Computed values

formula; case; theory; remark; initial-state O 1s core-level shift (CLS) from the mean O binding energy in the defect-free film [eV]; O 1s BE shift (initial state only, same atom, defective minus pristine) [eV]
low-density amorphous InGaZnO₄ (4.75 g/cm³); "O atom (bonded to 2 In and 1 Zn; 3.18 Å from the defect) at an O vacancy holding one H (charge -1; as H on metal; the missing O was bonded to 1 In, 1 Ga and 1 Zn; nearest metals Zn at 1.6 Å, Ga at 2.0 Å, In at 2.5 Å, Ga at 3.2 Å and Zn at 3.7 Å)"; r²SCAN; "not checked against measurements; a learned potential made the glass; metals trap two of the electrons, and in HSE06 such forms are almost never as stable as charge +1; without the cell's charged background, about 0.2 eV higher per unit of positive charge; with the core hole its sign may differ"; -0.64; -0.35